Formula  Symmetry  Case  Theory  Remark  Result
bare Cu(110)  -  ordered monolayer of the thiol C12H26S (R-SH → RS* + ½ H2, R = dodecyl), 3.72 molecules per nm², 1 per cell  rev-vdW-DF2  not checked against measurements; without the metal adatoms that real thiolates bind; a thicker slab binds a little more weakly  SAM formation energy per molecule vs the unfunctionalized surface and gas-phase precursor (negative if exothermic) -2.31 eV; monolayer formation energy per unit area from the uncoated surface and the gas (negative if favourable) -8.6 eV/nm²
monoclinic hafnium oxide  #14  silicon–tantalum complex (Si_{Hf}–Ta_{Hf}), charge 0, spin 1/2, about C1 symmetry, nucleus: Si with 3 O at 1.67 to 1.70 Å, part of the defect and with the most spin  hybrid DFT (HSE06)  -  atomic spin population (Voronoi partitioning) 0.605 electrons; l = 0 projected spin population in the atom's PAW sphere 0.183 electrons; integrated p spin density inside the atomic PAW sphere 0.173 electrons; d contribution to the site's PAW-sphere spin magnetisation 0.007 electrons
wurtzite aluminum nitride  -  gold dopant on an aluminum site, defect charge +1, electron spin 3/2, point symmetry close to C_3v  DD-PBE0 on HSE06 geometries  -  net unpaired spin on all aluminum atoms combined 0.08 electrons; net unpaired spin on all gold atoms combined 0.80 electrons; net unpaired spin on all nitrogen atoms combined 2.12 electrons
short-circuited W(110)/Pca2_1-HfO2(001)/W(110) heterostructure  -  8 cation planes thick, bcc W strained to fit the film, abrupt single-domain model, polarization counted from cubic fluorite, with 1/2 H added for each outermost cation at its top interface, polarized away from the top interface, at the interface that the polarization points away from  r2SCAN+rVV10  not checked against measurements  distance along the interface normal from the film's last cations to the 1st electrode layer 2.85 Å; buckling Δz of the first electrode plane 0.29 Å; area-normalized Bader charge of the adjacent half-electrode 4.43 e/nm²; ⟨q_Bader⟩ of the film's outermost H atoms -0.47 e; ⟨q_Bader⟩ of the film's outermost O atoms -1.25 e; height of the film's outermost H atom relative to its last cation plane 1.44 Å
Ti-site Ga in amorphous TiSi  -  site-averaged  RPBE on r2SCAN geometries  not checked against measurements; a learned potential made the glass; some hops end in hardly any well; only 2 sites gave a value; sites were chosen for an easy hop of the host's atom  vacancy-mediated migration barrier into an adjacent Ti vacancy 0.09 eV
hexagonal lanthanum oxide  -  cobalt dopant on a lanthanum site, charge -2, spin 1, about C1 symmetry, nucleus: La with 7 O at 2.38 to 2.76 Å, 4.78 Å from the atom with the most spin  hybrid DFT (HSE06)  hardly checked against measurements for such a metal; the isotropic part lacks core polarization  isotropic hyperfine constant a_iso of ¹³⁹La 4.58 MHz; anisotropic ¹³⁹La hyperfine coupling constant b (A∥ = a + 2b) 0.69 MHz
alpha-gallium oxide  #167  barium dopant on a gallium site  DD-RSH-CAM  this charge state isn't settled  distance between Ba and its nearest neighbor O in the -1 charge state 2.28 Å; Ba off-site displacement, q = -1 0.56 Å
Si at the Σ13 (431)[-111] symmetric tilt grain boundary in bcc W  -  0.98 solute atoms per nm²  RPBE  the same calculation in r2SCAN missed its lab check  solute segregation energy from its most stable site in bulk W to the most favourable segregation site (negative for exothermic segregation) -1.08 eV
amorphous In-Zn-O with In:Zn = 5:1  -  In atom (bonded to 5 O; 2.58 Å from the defect) at interstitial H (charge +1; as a hydroxyl; nearest metals In at 2.6 Å, In at 2.8 Å, In at 2.9 Å, In at 2.9 Å and In at 3.1 Å)  LAK on r2SCAN geometries  such values missed their lab check, which had only other elements; a learned potential made the glass  quadrupole coupling constant C_Q of ¹¹⁵In 357 MHz
rutile SnO2(110) fluorinated to a coverage of 9.3 F atoms/nm²  -  ligand transfer F* + SiHCl(CH3)2 → Cl* + SiHF(CH3)2, which hands Cl to a top Sn atom (originally bonded to 5 O and 1 F), in-plane supercell area: 1.29 nm2  rev-vdW-DF2//r2SCAN+rVV10  r2SCAN+rVV10 missed its lab check on barriers; a lower path may exist; sensitive to the slab's thickness  activation energy from the adsorbed state 1.08 eV; energy of the TS referenced to the separated reactants 0.62 eV; reverse barrier height referenced to the adsorbed products 1.64 eV; maximum energy climb along the path through desorption, from any state to a later one 1.08 eV
SiO2 on polar Al0.25Ga0.75N surfaces  -  N dangling bond (backed by two Ga and one Al) (charge -1; 1.0 Å into the Al0.25Ga0.75N from the interface at the N face (000-1) of Al0.25Ga0.75N; nearest its centre are N at 0.0 Å, Al at 1.8 Å and Ga at 1.8 Å) in a stack  PBEsol on HSE06 geometries  atoms' shifts narrowly missed their lab check; one small model of the interface  N 1s ΔBE due to the defect (initial state, single atom, r = 0.0 Å from the defect centre) -2.18 eV; Al 2p ΔBE due to the defect (initial state, single atom, r = 1.8 Å from the defect centre) -1.06 eV; initial-state contribution to the defect-induced Ga 2p binding-energy shift ΔE_B, averaged over 2 atoms at a distance of 1.8 Å from the defect center -0.98 eV; Ga 2p ΔBE due to the defect (initial state, single atom, r = 2.9 Å from the defect centre) -0.56 eV; defect-induced chemical shift of the nitrogen 1s binding energy (initial state, one atom, lower-valued of 2 environments at 3.0 Å from the defect centre) -0.68 eV; defect-induced initial-state N 1s binding-energy shift for one atom 3.0 Å from the defect center (higher-valued of 2 site types at that distance) -0.62 eV
hydroxylated α-cristobalite SiO2(101) (single silanols, 4.9 OH/nm²)  -  reaction O-W(NtBu)2(NMe2)* + NH2 → O-W(NtBu)2(NMeCH2)* + NH3 (hydrogen abstraction by a radical; following O-H* + W(NtBu)2(NMe2)2 → O-W(NtBu)2(NMe2)* + HNMe2; the grafted W is bonded to one O of the surface), computational cell spanning 1.63 nm^2  HSE06-D3(BJ)//r2SCAN+rVV10  not checked against measurements  reaction energy after byproduct desorption, relative to the separated reactants -0.82 eV; ΔE_rxn from separated reactants to products still adsorbed on the surface -0.97 eV; energy change on desorption of the product molecule (adsorbed → gas) 0.15 eV
diamond (space group Fd-3m) doped with 0.781 at.% substitutional boron on carbon sites (1.4×10²¹ atoms/cm³)  -  neutral dopants arranged periodically, fixed undoped r2SCAN cell, without spin-orbit interaction  LAK on r2SCAN geometries  the same calculation in HSE06 missed its lab check  m*_opt (holes) 0.513 m0; plasma energy E_p without background dielectric screening 1.93 eV
amorphous InGaZnO_x (In/Ga/Zn molar ratio 2/3/1)  -  O atom (bonded to 1 In and 2 Ga; 2.88 Å from the defect) at an O vacancy holding two H (charge 0; as two H on metals; the missing O was bonded to 1 In and 2 Ga; nearest metals Ga at 2.0 Å, In at 2.1 Å, Ga at 2.5 Å, In at 3.0 Å and Ga at 3.4 Å)  DFT (r2SCAN)  such values missed their lab check; a learned potential made the glass  ¹⁷O QCC (C_Q) 4.57 MHz; asymmetry parameter of the nuclear quadrupole interaction 0.45
adlayer of Cp on Si/Ti-terminated C54-TiSi2(131) (axes a < b < c)  -  periodic surface cell of 1.84 square nanometres  r2SCAN+rVV10//rev-vdW-DF2  not checked against measurements  E_f per adsorbate at 3.8 nm⁻² (average, referenced to CH4(g) and H2(g)) 5.57 eV; E_f per adsorbate at 4.3 nm⁻² (average, referenced to CH4(g) and H2(g)) 5.85 eV
CH3OH* → CH3O* + H* on Si/Ti-terminated Ti5Si3(0001)  -  -  harmonic transition-state theory on rev-vdW-DF2  this method missed its lab check on barriers; the program warned about an electronic state; the saddle is mainly another motion than the bond's breaking  log10 of the rate constant of the forward reaction in s⁻¹ at 200 °C 11.4; log10 of the rate constant of the forward reaction in s⁻¹ at 300 °C 11.6; log10 of the rate constant of the forward reaction in s⁻¹ at 400 °C 11.7; log10 of the site-normalized backward rate constant in s⁻¹ at unit coverages, 300 °C -14.1; common logarithm of the reaction probability per molecule striking the surface from the gas at 300 °C 0.0
Mo3Si (trimolybdenum silicide)  #223  Cl_{i} migration, highest-energy TS for 3D migration, Cl coordination: 3 Mo + 2 Si  DFT (r2SCAN)  rough, from a coarse k-mesh  trace of the relaxation volume tensor 20.7 Å3
hydroxylated (-111) surface of monoclinic ZrO2 with 4.5 bridging OH groups per nm²  -  N atom (bonded to H and 2 C, and to Zr of the surface) of intact adsorbed HNMe2, coverage = 0.75/nm2  HSE06 ΔSCF on r2SCAN+rVV10 geometries  not checked against measurements  core-level N 1s binding-energy shift relative to N bonded to H and 2 C in gaseous HNMe2 -0.19 eV
dissociation of adsorbed CH3OH into adsorbed CH3O and H on Mo(321) with 1.2 preadsorbed ethylbenzene molecules per nm²  -  1.67 nm² cell, PhEt: ethylbenzene  optB88-vdW//rev-vdW-DF2  the same calculation in rev-vdW-DF2 missed its lab check on clean surfaces' barriers; the clean surface's cell may differ in width  change in transition-state energy from the clean surface, with both energies relative to the gas 0.04 eV
oxygen at an interstitial site near the junction of orthorhombic-phase Hf0.5Zr0.5O2(100) and amorphous SiO2  -  1.0 Å into the amorphous SiO2 from interface 2, bonded to 1 O at charge +2, bonded to 1 Hf + 1 Si at charge -2, Fermi level at the VBM of orthorhombic Hf0.5Zr0.5O2, against O2 molecules  DFT (r2SCAN)  one site in one model; includes a wider rearrangement of the stack; the defect moves or rebonds away from this site; its depth differs with its charge; not checked against measurements  E_form(q = +2) -2.74 eV; E_form(q = -1) 2.55 eV; E_form(q = -2) 3.38 eV
Al(CH3)3/IrAl(110) adsorption system (Al/Ir-terminated, 2.9 PF3/nm² preadsorbed)  -  periodic surface cell of 1.02 square nanometres  rev-vdW-DF2  a bond is so stretched that an adsorbate may be little more than its pieces; an adsorbed state may be short-lived  q_ads (Bader) 0.52 e; work function change upon adsorption, ΔΦ -0.13 eV; largest harmonic frequency of the adsorbed species 3096 1/cm
the Mo vacancy on Si-terminated C11b MoSi2(112)  -  top atoms shifted to the lowest form found in the cut's own cell  DFT (r2SCAN)  not checked against measurements; its lowest form is Si vacancy plus Mo vacancy plus Si adatom; a lower path may exist; a lower form of the defect may exist; may depend on the cell's size; may not be converged with the cell's size; uses lower magnetic states in which it wasn't relaxed; this form of the face wouldn't be stable in equilibrium; an unusually large prefactor, for which the harmonic approximation is untested  ν_0 along [11-1] from the Vineyard formula 3300 THz
N-incorporated SiO2 on Si(110)  -  Si atom (bonded to 3 O at 1.60 to 1.61 Å and 1 N at 1.73 Å; bonded to the added O; 0.8 Å into the amorphous SiO2 from the interface) at an N dangling bond (backed by two Si) with O in place of the N (charge 0; 0.1 Å into the amorphous SiO2 from the interface) in a stack  PBEsol ΔSCF on HSE06 geometries  atoms' shifts narrowly missed their lab check; one small model of the interface; the frozen core made Si's shifts 12% too large in test molecules; includes this model's interface dipole  ΔE_B(Si 2p) referenced to the mean E_B inside the Si without the defect 2.56 eV; initial-state contribution to the Si 2p core-level shift relative to the mean line position inside the defect-free Si 0.95 eV; screening contribution to the Si 2p binding-energy shift with respect to the average inside the silicon without the defect 1.61 eV
alpha-alumina  -  fluorine–lanthanum complex (F_{O}–La_{Al}), charge-state-specific ground-state geometry  hybrid DFT (HSE06)  its two charges lie on unlike sites or axes; not checked against measurements  defect level E(+1/-1) − E_v, hydrostatic strain with ΔV/V₀ = -1.5% 7.004 eV; defect level E(+1/-1) − E_v, hydrostatic strain with ΔV/V₀ = +1.5% 6.939 eV; Fermi level above E_V at which the stable charge state changes between +1 and -1, with +2% biaxial strain in the (001) plane 6.626 eV; defect level E(+1/-1) − E_v in the most stable orientation, uniaxially stressed along [100] to -1% strain 6.978 eV; defect level E(+1/-1) − E_v in the most stable orientation, uniaxially stressed along [100] to +1% strain 6.916 eV